{"formula": "CsCrP2Se5S2", "sg": "C2", "xc": "r²SCAN+rVV10", "theoretical Eg (direct) [eV]": 1.88}
{"formula": "ScZr2Cu", "sg": "Immm", "xc": "r2SCAN meta-GGA", "spectral reflectance R(λ) at 450 nm [%]": 55, "spectral reflectance R(λ) at 550 nm [%]": 55, "spectral reflectance R(λ) at 633 nm [%]": 58, "spectral reflectance R(λ) at 650 nm [%]": 59}
{"formula": "RbCr(SeO4)2", "sg": "P-3", "xc": "r²SCAN shifted to the HSE06 gap", "static refractive index n(0)": 1.71, "electronic dielectric constant": 2.93, "refractive index n (λ = 589 nm)": 1.73, "birefringence Δn at long wavelengths": 0.011, "optical birefringence at 589 nm": 0.012, "Abbe number Vd": 46}
{"formula": "Ba2ScCmO6", "sg": "Fm-3m", "xc": "r2SCAN meta-GGA", "wavelength of the reflectance dip [nm]": 600, "reflectance R(λ_dip) [%]": 9}
{"formula": "AuCoZr3", "sg": "C2/m", "xc": "r2SCAN meta-GGA", "L*": 81, "CIE a*": 0.00, "CIELAB yellow-blue coordinate b*": 6, "C*ab": 6}
{"formula": "Tl2InBr3", "sg": "R-3c", "xc": "r²SCAN+rVV10 shifted to the HSE06 gap", "no(589 nm)": 2.42, "refractive index at 589 nm for light polarized along c": 2.62}
{"formula": "BaAu12Al6", "sg": "R-3m", "xc": "r2SCAN meta-GGA", "EFG Vzz (Ba) [×10²¹ V/m²]": -7.61, "Ba quadrupolar asymmetry parameter ηQ": 0.00, "absolute value of eQV_zz/h at the barium nucleus [MHz]": 43.4, "highest-frequency Ba NQR line [MHz]": 21.7, "EFG Vzz (Al) [×10²¹ V/m²]": 1.06, "Al quadrupolar asymmetry parameter ηQ": 0.58}
{"formula": "Ca2In3", "sg": "Fdd2", "xc": "r2SCAN meta-GGA", "real permittivity ε′ at 633 nm": -14, "dielectric loss factor ε″ at 633 nm wavelength": 20}
{"formula": "CeF8Na2Ni", "sg": "P-1", "xc": "r²SCAN+U", "n-type DOS effective mass [m0]": 20, "effective conduction band density of states (300 K) [cm⁻³]": 2.2e+21, "energy offset of the next same-spin conduction band [eV]": 0.03, "mh* [m0]": 8.0, "effective hole mass for density of states calculations [m0]": 7.4, "hole effective density of states (Nv) at 300 K [cm⁻³]": 5.1e+20}
{"formula": "AgAsCa", "sg": "P63/mmc", "xc": "r2SCAN meta-GGA", "ΔE_hull [meV per atom]": 42, "cohesive energy per atom [eV/atom]": 3.47, "D_calc [g/cm3]": 5.52}
{"formula": "BaCuGa", "sg": "P213", "xc": "r2SCAN meta-GGA", "Ba 5d projected DOS at the Fermi level (states/eV per Ba atom)": 0.30, "Cu 3d projected DOS at the Fermi level (states/eV per Cu atom)": 0.040, "Ga 4s projected DOS at the Fermi level (states/eV per Ga atom)": 0.014, "Ga 4p projected DOS at the Fermi level (states/eV per Ga atom)": 0.29}
{"formula": "C7H9LiO9S", "sg": "P-1", "xc": "r²SCAN+rVV10", "a-axis hole effective mass [m0]": 2.0, "out-of-plane hole effective mass (⊥ ab) [m0]": 25}
{"formula": "BiCl4Ga", "sg": "C2/c", "xc": "r²SCAN+rVV10", "mean Bader atomic volume of gallium [Å^3]": 24.5, "mean Bader atomic volume of bismuth [Å^3]": 20.4, "mean Bader atomic volume of chlorine [Å^3]": 34.0}
{"formula": "AgCu3Mn4O12", "sg": "Im-3", "xc": "r²SCAN+U", "Ag 4d electron count per atom (filled states)": 9.7, "centroid of the occupied Ag 4d PDOS (EF = 0) [eV]": -1.78, "Cu 3d electron count per atom (filled states)": 9.2, "centroid of the occupied Cu 3d PDOS (EF = 0) [eV]": -3.39, "Mn 3d electron count per atom (filled states)": 4.8, "centroid of the occupied Mn 3d PDOS (EF = 0) [eV]": -4.48}
{"formula": "P2Ti", "sg": "I4/mcm", "xc": "r2SCAN meta-GGA", "wavelength of the reflectance dip [nm]": 400, "reflectance R(λ_dip) [%]": 43}
{"formula": "LiO24P6SbSn3", "sg": "R3", "xc": "r2SCAN meta-GGA", "ΔE_hull [meV per atom]": 0.0, "cohesive energy per atom [eV/atom]": 5.12, "D_calc [g/cm3]": 3.83, "formation energy per atom including spin-orbit coupling [eV/atom]": -2.191}
{"formula": "Mo6TiV5", "sg": "Immm", "xc": "r2SCAN meta-GGA", "mean atomic volume [Å³/atom]": 14.5}
{"formula": "Co3NiSb12", "sg": "R-3", "xc": "r2SCAN meta-GGA", "net magnetization [T]": 0.023, "spin polarisation at the Fermi level [%]": 24}
{"formula": "WMo", "sg": "C2/m", "xc": "r2SCAN meta-GGA", "shortest Mo–Mo bond length [Å]": 2.73, "shortest W–Mo bond length [Å]": 2.74}
{"formula": "Ag2BiSbSe4", "sg": "I-4m2", "xc": "r2SCAN meta-GGA", "real permittivity ε′ at 633 nm": 8.7, "dielectric loss factor ε″ at 633 nm wavelength": 20}
{"formula": "Br6CaSn2", "sg": "C2/m", "xc": "r²SCAN+rVV10", "electron effective mass m* [m0]": 0.59}
{"formula": "O13Pb4Ta2Zr2", "sg": "P1", "xc": "r2SCAN meta-GGA", "n-type DOS effective mass [m0]": 0.40, "effective conduction band density of states (300 K) [cm⁻³]": 6.4e+18, "energy separation between the two lowest conduction bands [eV]": 2.20, "mh* [m0]": 3.4, "effective hole mass for density of states calculations [m0]": 6.6, "hole effective density of states (Nv) at 300 K [cm⁻³]": 4.3e+20}
{"formula": "WP4O12", "sg": "C2/c", "xc": "r²SCAN+U", "second-order elastic constant C11 [GPa]": 170, "second-order elastic constant C12 [GPa]": 83.4, "second-order elastic constant C13 [GPa]": -1.8, "second-order elastic constant C22 [GPa]": 206, "second-order elastic constant C23 [GPa]": 9.6, "second-order elastic constant C33 [GPa]": 56.2}
{"formula": "C7H5NO4", "sg": "P-1", "xc": "r²SCAN+rVV10", "ΔE(VB1–VB2) [eV]": 0.02}